Within r2SCAN+rVV10, the (2 1 1) face of bcc Fe [Im-3m] is found to have a surface energy of 2.91 J m-2. As measured, Fe (Im-3m) has a mean surface energy of 2.1 J/m² (generally measured just below the melting point).

The (1 1 1) face of tetragonal TaNi4P2 [P42/mnm] (no spin) was studied in r2SCAN, where its surface energy equals 1.95 J m-2.

Within r2SCAN, orthorhombic CaZnO2 [Pna21] is found to have a computed Eg (direct) of 2.72 eV.

CaAlO(BO3) [Ccc2] was studied in Boltzmann equation in r2SCAN, where its Wigner coherence term as a fraction of the total lattice thermal conductivity at 300 K (r2SCAN, Boltzmann transport) equals 12.63 %, its lattice thermal conductivity anisotropy ratio κ_max/κ_min at 300 K (BTE, r2SCAN) equals 1.60, its lattice contribution to the thermal conductivity along the least conducting axis at 300 K, calculated by solving the BTE with the r²SCAN functional equals 2.87 W/mK, its mean relative phonon linewidth at 300 K (r2SCAN) equals 2.1 % and its r2SCAN direction-averaged lattice thermal conductivity κL at 300 K equals 3.73 W/mK.

Within phonons at Γ and the response to a field (r2SCAN+rVV10), cubic Mg3SbN [Pm-3m] is found to have an ε_static as supplied to AMSET of 24.4 and an effective PO phonon energy ħω_PO of 43 meV.

Within r2SCAN, tetragonal Hf2Au [I4/mmm] is found to have a root mean square Fermi velocity of 6.36 10⁵ m/s, an ωp (E ∥ a) of 4.06 eV, a b-axis plasma energy ħω_p of 4.06 eV and a plasma frequency along the c axis of 3.21 eV.

tetragonal Sc4TaRu5 [P4/mmm] was studied in Ziman's formula (on r2SCAN's electron-phonon coupling, with PBEsol's spin-orbit correction), where its phonon-limited TCR at 300 K (r2SCAN, including any SOC correction) equals 0.370 % per K.

Within r2SCAN+rVV10, orthorhombic Ba2PdO3 [Immm] is found to have a bulk modulus of 101 GPa.